Simulation summary

HSE06 ΔSCF on r²SCAN+rVV10 geometries predicts that a surface Ga atom (bonded to 3 N, and to F of the adsorbate; 0.1 Å below the adsorbate-free surface's top heavy atom; Ga-N 1.83 to 1.93 Å, Ga-adsorbate F 1.98 Å) beside intact adsorbed WF6 on bare GaN(10-10) surface (coverage 1.01 per nm²) (remark: its lab check passed, but had no case like this; partly dissociated, with a bond stretched by over 18%; its calibration, in a metal, may not carry over) has a Ga 2p3/2 core-level binding energy (CLBE, from the surface's pre-adsorption vacuum level, aligned to one measured peak) of 1122.09 eV. HSE06 ΔSCF on r²SCAN+rVV10 geometries gives a surface Ga atom (bonded to 3 As, and to N of the adsorbate; 0.1 Å above the adsorbate-free surface's top heavy atom) beside the adsorbed product of the step SiH3(NiPr2) → SiH3* + NiPr2* on bare GaAs(110) (coverage 0.74 per nm²) (remark: its lab check passed, but had no case like this; its calibration, in a metal, may not carry over; the product may have lower forms) a Ga 2p3/2 core-level binding energy (CLBE, from the surface's pre-adsorption vacuum level, aligned to one measured peak) of 1121.64 eV. r²SCAN ΔSCF on r²SCAN+rVV10 geometries gives a surface Ga atom (bonded to 3 O, and to O of the adsorbate; 0.2 Å below the adsorbate-free surface's top heavy atom) beside intact adsorbed MeOH on bare β-Ga2O3 (010) surface (coverage 0.73 per nm²) (remark: its lab check passed, but had no case like this; the surface is metastable, as it has a lower form; its calibration, in a metal, may not carry over) a Ga 2p3/2 core-level binding energy (CLBE, from the surface's pre-adsorption vacuum level, aligned to one measured peak) of 1122.95 eV.